r2SCAN meta-GGA gives LaZrGe (I4/mmm, tetragonal) a magnetic polarization J of 0.24 T and a Fermi-level spin polarization of 16 %.

r2SCAN meta-GGA gives ZrFeSi (P4/nmm, tetragonal) a magnetic polarization J of 0.59 T and a Fermi-level spin polarization of 9 %.

r2SCAN meta-GGA gives Ti4CoIn3 (P4/mmm, tetragonal) a magnetic polarization J of 0.083 T and a Fermi-level spin polarization of -9 %.

r2SCAN meta-GGA gives FeCo4Al (C2/m) a magnetic polarization J of 1.64 T and a Fermi-level spin polarization of -60 %.

r2SCAN meta-GGA predicts that Ba7Sc(BO3)6 (R-3, rhombohedral) has a magnetic polarization J of 0.024 T and a Fermi-level spin polarization of -99 %.

r2SCAN+rVV10 gives FrPu2Cl6 (C2/m) a magnetic polarization J of 0.38 T.

r2SCAN meta-GGA gives Sr10Nb5O14N5 (C2/m, monoclinic) a magnetic polarization J of 0.023 T and a Fermi-level spin polarization of -7 %.

r2SCAN meta-GGA predicts that EuYRh2B2N2 (P4mm) has a magnetic polarization J of 0.75 T and a Fermi-level spin polarization of 65 %.

r2SCAN meta-GGA predicts that BaSr3Ag (Cm, monoclinic) has a magnetic polarization J of 0.018 T and a Fermi-level spin polarization of -3 %.

r2SCAN meta-GGA gives PtSc7Cl12 (R-3) a magnetic polarization J of 0.024 T.

r2SCAN meta-GGA predicts that Rh3PdPt4 (I4/mmm) has a magnetic polarization J of 0.40 T and a Fermi-level spin polarization of 17 %.

r2SCAN+U+rVV10 gives KBaMnBr5 (C2/c) a magnetic polarization J of 0.19 T.

r2SCAN meta-GGA gives Na3PdO4 (P2/c, monoclinic) a magnetic polarization J of 0.13 T and a Fermi-level spin polarization of -100 %.

r2SCAN meta-GGA gives V6GaSi (Pm-3, cubic) a magnetic polarization J of 0.26 T and a Fermi-level spin polarization of -41 %.

r2SCAN meta-GGA predicts that Ba6Tc3O14 (P3) has a magnetic polarization J of 0.14 T.

r2SCAN+rVV10 predicts that Y6RhBr10 (P-1) has a magnetic polarization J of 0.022 T.

r2SCAN+U+rVV10 predicts that Rb2NaVBr6 (Fm-3m, cubic) has a magnetic polarization J of 0.076 T.

r2SCAN+U gives Li4Mn3Sn5O16 (Cm, monoclinic) a magnetic polarization J of 0.18 T.

r2SCAN meta-GGA gives Fe4Ni7Pt (P-1) a magnetic polarization J of 1.47 T and a Fermi-level spin polarization of -62 %.

r2SCAN meta-GGA predicts that Bi4(BO3)4(O2) (P-1, triclinic) has a magnetic polarization J of 0.080 T.

r2SCAN meta-GGA gives VNi2Rh6 (C2/m) a magnetic polarization J of 0.20 T and a Fermi-level spin polarization of -11 %.

r2SCAN meta-GGA gives Ti4Fe3Rh (P4/mmm, tetragonal) a magnetic polarization J of 0.11 T and a Fermi-level spin polarization of 46 %.

r2SCAN meta-GGA predicts that Y3VCo8 (R3m, rhombohedral) has a magnetic polarization J of 0.58 T and a Fermi-level spin polarization of -27 %.

r2SCAN meta-GGA predicts that Rb3Sc2CrS6 (C2/m, monoclinic) has a magnetic polarization J of 0.12 T.

r2SCAN+U+rVV10 predicts that V3OF11 (P1, triclinic) has a magnetic polarization J of 0.13 T.

r2SCAN meta-GGA gives VFeAl (I4mm) a magnetic polarization J of 0.20 T and a Fermi-level spin polarization of -1 %.

r2SCAN+rVV10 predicts that K4EuGe2Se6 (C2) has a magnetic polarization J of 0.21 T.

r2SCAN meta-GGA predicts that Sr7Ge6 (Pnma, orthorhombic) has a magnetic polarization J of 0.019 T and a Fermi-level spin polarization of -25 %.

r2SCAN meta-GGA predicts that BaTa2F11 (Ibam, orthorhombic) has a magnetic polarization J of 0.049 T and a Fermi-level spin polarization of 100 %.

r2SCAN+rVV10 gives Tl3Mn2USe6 (C2/m) a magnetic polarization J of 0.41 T.

r2SCAN meta-GGA gives LaScGe (P4/nmm, tetragonal) a magnetic polarization J of 0.26 T and a Fermi-level spin polarization of 13 %.

r2SCAN+U predicts that Fe10OF19 (Amm2, orthorhombic) has a magnetic polarization J of 0.032 T.